First-principles data

When Ga12PdLa2 (P4/nbm) is calculated with r²SCAN, the electrons per atom (filled shells, La 5d) is 2.2, the band centre from the Fermi level (filled shells, La 5d) is -2.75 eV, the electrons per atom (filled shells, La 4f) is 0.2, the band centre from the Fermi level (filled shells, La 4f) is -1.61 eV, the electrons per atom (filled shells, Pd 4d) is 9.2 and the band centre from the Fermi level (filled shells, Pd 4d) is -4.19 eV.
When Pb2BiTaO6 (R-3) is calculated with r²SCAN, the hole mass (in the ab plane) is 0.51 m_e and the hole mass (along c) is 0.98 m_e.
We ran r²SCAN on Y4SnSeS2 (P2/m) and found that its absorption of a small sphere in water (400 to 700 nm) is 21 μm²/μm³ and its absorption of a small sphere in water (700 to 1350 nm) is 13 μm²/μm³.
When C9H17NO4 (P21) is calculated with r2SCAN+rVV10, the hole mass (along b) is 4.8 m_e, the hole mass (at 17° from the normal to the ab plane) is 6.2 m_e and the hole mass (at 17° from a) is 22 m_e.
We ran r²SCAN on Pd6BaGe4 (P-6m2) and found that its unscreened plasma energy of free electrons is 3.63 eV, its least unscreened plasma energy over polarisations is 2.95 eV, its lowest plasmon is 13.08 eV, its plasmonic quality −ε1/ε2 at 633 nm is 0.06, its sunlight absorbed by an opaque piece is 41 % and its daylight through a 10 nm film is 32 %.
When Ba4SbBr3 (P2/c) is calculated with r2SCAN+rVV10, the resistivity times mean free path along worst axis is 38.5 ×10⁻¹⁶ Ω m².
We ran r²SCAN on BaAmO3 (C2/c) and found that its electrons per atom (filled shells, O 2p) is 4.8 and its band centre from the valence band top (filled shells, O 2p) is -3.01 eV.
We ran r²SCAN on SnIn3Pt2Ca2 (Cm) and found that its width of hyperbolic range is 0.00 eV and its mean interband ε2 from 800 to 2500 nm is 26.
We ran r²SCAN on Ta2EuO6 (Pnma) and found that its net magnetic moment is 0.00 μB/atom.
We ran r²SCAN on Pd7Ge2Bi (I4/mmm) and found that its field gradient Vzz (Ge) is -1.13 ×10²¹ V/m², its field gradient's asymmetry (Ge) is 0.00, its quadrupole coupling size (Ge) is 5.34 MHz, its highest NQR line (Ge) is 0.889 MHz, its field gradient Vzz (Bi) is 3.96 ×10²¹ V/m² and its field gradient's asymmetry (Bi) is 0.00.
We ran r²SCAN on HgCuAgSiS4 (I-4) and found that its electrons per atom (filled shells, Ag 4d) is 9.8, its band centre from the valence band top (filled shells, Ag 4d) is -3.35 eV, its electrons per atom (filled shells, Cu 3d) is 9.8, its band centre from the valence band top (filled shells, Cu 3d) is -1.45 eV, its electrons per atom (filled shells, Hg 5d) is 10 and its band centre from the valence band top (filled shells, Hg 5d) is -7.06 eV.
We ran HSE on HgCd2Se2S (Cmc21) and found that its calculated least direct gap is 1.20 eV, its calculated band gap with spin-orbit coupling is 1.11 eV and its calculated least direct gap with spin-orbit coupling is 1.11 eV.